When B2O3 [P63/m] is calculated with DFT-HSE06, the calculated minimum direct band gap is 8.50 eV.